near-interface V_O, amorphous HfO2 on 1L WS2, 2-coordinated site (all Hf) in amorphous HfO2, 1.1 Å away from interface 1 by r²SCAN+rVV10 (remark: one site in one model; one charge is only metastable; the defect moves or rebonds away from this site; a lower structure may be missing; the same calculation in HSE06 missed its lab check) => transition level above valence band of monolayer WS2 (+2/+1) 3.07 eV